Calculated properties

Q: What does harmonic transition-state theory on RPBE//rev-vdW-DF2 give for CH$_3$CH(CH$_3$)OH* → CH$_3$CH(CH$_3$)O* + H* on Ru(0001) precovered with 1.3 dmbd nm⁻² (1.59 nm² cell, dmbd: 2,3-dimethylbutadiene) (remark: any barrier to entering the layer is left out; may be too fast, as any rise to the separated fragments isn't counted)?
A: The log10 of the reactive sticking probability at 300 °C, assuming no blocking by the layer is -9.4.